Computed values

r²SCAN + spin-orbit coupling run on MgHg₄Te₅ [I-4m2, tetragonal], negative charge carriers (e⁻) (remark: The undoped crystal's own electrons and holes change the coefficient by 10 μV/K or more up to 10¹⁸ per cm³ at 300 K, up to 10¹⁸ at 600 K and up to 10¹⁹ at 900 K, and the second set's often at heavier doping and lower temperature too. Those values hang on the gap, and on giving electrons and holes the same relaxation time. r2SCAN usually makes a gap too narrow. HSE06 gives these bands a gap of 0.22 eV) finished: thermoelectric power (TEP) at 300 K with doping of 1e+18 per cubic centimetre = -84 μV/K, thermoelectric power (TEP) at 300 K with doping of 1e+19 per cubic centimetre = -43 μV/K